Simulation summary

* Ce<sub>2</sub>CuPtIn (Pmc2<sub>1</sub>): DFT-PBEsol ΔE<sub>mix</sub> vs. P4/mbm Ce<sub>2</sub>Pt<sub>2</sub>In and P4/mbm Ce<sub>2</sub>Cu<sub>2</sub>In -20.24 meV per atom